[GGA-PBEsol] sodium fluoride (NaF2) [C2/m, #12]: Na-site bond length averaged over the 5 nearest neighbours = 2.340 Å
[GGA-PBEsol] SrNa2SiS3Se [Cm, #8]: Na-site bond length averaged over the 5 nearest neighbours = 2.900 Å
[HSE] Na2HfBr2I4 [C2/m, #12]: Na-site bond length averaged over the 5 nearest neighbours = 3.200 Å